Simulation summary

According to DFT-HSE06, Na2AgAuTeSe in Pmm2 (remark: doubtful: it includes the strain energy of another functional's geometry) has an energy relative to the composition-weighted average of Na2Ag2TeSe and Na2Au2TeSe in their P4mm forms of -7.658 meV/atom.